First-principles data

* molybdenum digermanide in #180: PBEsol+DMFT maximum long-time d-shell magnetic moment in the paramagnetic phase 0.000 μB, maximum equal-time d-shell moment 1.727 μB, quasiparticle mass enhancement factor m*/mb 1.075
* NiAs-type titanium(II) sulfide, +3% shear strain between [11-20] and [1-100]: PBEsol+DMFT maximum long-time d-shell magnetic moment in the paramagnetic phase 0.202 μB, maximum equal-time d-shell moment 1.620 μB, quasiparticle mass enhancement factor m*/mb 1.276
* V2Zn5Pt in #21: PBEsol+DMFT maximum long-time d-shell magnetic moment in the paramagnetic phase 2.309 μB, maximum equal-time d-shell moment 2.903 μB
* Hf2Nb4CN5 in #156: PBEsol+DMFT maximum long-time d-shell magnetic moment in the paramagnetic phase 0.115 μB, maximum equal-time d-shell moment 1.640 μB, quasiparticle mass enhancement factor m*/mb 1.087
* Co2Sn2Si in #164: PBEsol+DMFT maximum long-time d-shell magnetic moment in the paramagnetic phase 0.120 μB, maximum equal-time d-shell moment 1.347 μB, quasiparticle mass enhancement factor m*/mb 1.257
* Fe4Pd6ZnAg in #139: PBEsol+DMFT maximum long-time d-shell magnetic moment in the paramagnetic phase 2.841 μB, maximum equal-time d-shell moment 2.968 μB
* Co4Al2InGe in #47: PBEsol+DMFT maximum long-time d-shell magnetic moment in the paramagnetic phase 0.387 μB, maximum equal-time d-shell moment 1.365 μB, quasiparticle mass enhancement factor m*/mb 1.636
* ZnMnSn in #129: PBEsol+DMFT (remark: not the ground state) maximum long-time d-shell magnetic moment in the paramagnetic phase 3.110 μB, maximum equal-time d-shell moment 3.345 μB
* MnRhPtAu in #47: PBEsol+DMFT maximum long-time d-shell magnetic moment in the paramagnetic phase 3.953 μB, maximum equal-time d-shell moment 4.057 μB
* Sr2NiAuN in P4/mmm: PBEsol+DMFT maximum long-time d-shell magnetic moment in the paramagnetic phase 0.020 μB, maximum equal-time d-shell moment 0.711 μB, quasiparticle mass enhancement factor m*/mb 1.040
* W4Nb in P-1: PBEsol+DMFT maximum long-time d-shell magnetic moment in the paramagnetic phase 0.069 μB, maximum equal-time d-shell moment 1.698 μB, quasiparticle mass enhancement factor m*/mb 1.015
* CrRh4 in I4/m, -1% uniaxial strain along [100]: PBEsol+DMFT maximum long-time d-shell magnetic moment in the paramagnetic phase 1.815 μB, maximum equal-time d-shell moment 2.741 μB, quasiparticle mass enhancement factor m*/mb 2.105
* Li2AlRhO4 in P2/m: PBEsol+DMFT maximum long-time d-shell magnetic moment in the paramagnetic phase 0.051 μB, maximum equal-time d-shell moment 0.986 μB
* Pd4PtAg4 in #139, +2% uniaxial strain along [001]: PBEsol+DMFT maximum long-time d-shell magnetic moment in the paramagnetic phase 0.037 μB, maximum equal-time d-shell moment 0.643 μB, quasiparticle mass enhancement factor m*/mb 1.045
* Au3VSe4 in #215: PBEsol+DMFT maximum long-time d-shell magnetic moment in the paramagnetic phase 0.116 μB, maximum equal-time d-shell moment 1.813 μB
* CaMo2O4 in #141, +3.6% uniaxial strain along [100]: PBEsol+DMFT maximum long-time d-shell magnetic moment in the paramagnetic phase 1.733 μB, maximum equal-time d-shell moment 2.227 μB